Computed values

Silicon incorporated on the arsenic sublattice in B3BiAsSb in P3m1 (1 in 4) was studied in DFT-PBEsol, where its ΔE_sub equals 0.06 eV. A sheet of SnGeS4 in P2/m (2 layers) was studied in DFT-r2SCAN, where its ionization potential equals 6.75 eV. Within PBE0@PBE, the (11-20) surface plane of ordered GaP0.5As0.5 in P3m1 (3.9 Å film) is found to have an electron affinity (EA) of 3.14 eV. Within PW91, Ga2Ge2O7 in C2/c is found to have a CBM effective mass of 0.29 m₀. Within DFT-PBEsol, niobium hemicarbide in P-3m1 is found to have a mean density of states in a window of roughly ±0.4 eV centred on E_F of 0.502 states/eV per atom. A neutral vacancy on the selenium sublattice (site 3 of 3) in beta-gallium sesquiselenide in Cc (30-atom cell, Se-rich) was studied in PBE+rVV10L (remark: doubtful: it includes the strain energy of another functional's geometry), where its formation enthalpy equals 2.46 eV. In2GaAl3P6 in Cm was studied in DFT-PBEsol, where its static ε_r equals 11.9. Barium incorporated on the potassium sublattice in perovskite potassium magnesium hydride (1 in 8) was studied in mBJ (remark: doubtful), where its net spin magnetization integrated over the cell equals 0.479 μB and its maximum site-projected spin moment equals 0.017 μB. A sheet of GeBi2Te4 was studied in HSE06@PBE (remark: doubtful), where its electron affinity (EA) equals 4.53 eV. Within DFT-r2SCAN, a neutral vacancy on the antimony sublattice (site 2 of 3) in BiSb7 in R3m (32-atom cell, Sb-rich) (remark: doubtful) is found to have a formation enthalpy of 1.70 eV. Within PBE+D3(BJ), a neutral oxygen interstitial in InAlO3 in P6_3/mmc (30-atom cell) is found to have a calculated maximum gap around the Fermi energy of 2.449 eV and a calculated occupied-unoccupied gap of 2.449 eV. Within rev-vdW-DF2, a sheet of LiSbO2 in P4mm (4 layers) (remark: doubtful) is found to have an electron affinity (EA) of 4.23 eV. BaSr2Ti2SnO9 in P3m1 was studied in DFT-PBE, where its length of lattice vector a equals 5.686 Å and its unit cell dimension c equals 6.981 Å. Within PBE+D3(BJ), the (100) surface plane of Ga2Al3P2As3 in Imm2 (8.0 Å film) is found to have an electron affinity (EA) of 4.12 eV. Within PBEsol+SOC, selenium incorporated on the arsenic sublattice in a sheet of In2AsBi (25% Se) is found to have a mean density of states in a window of roughly ±0.4 eV centred on E_F of 0.269 states/eV per atom. Within DFT-PBEsol, the (11-20) surface plane of layered lithium cobalt dioxide (4.3 Å film) is found to have a calculated bandgap energy of 0.00 eV.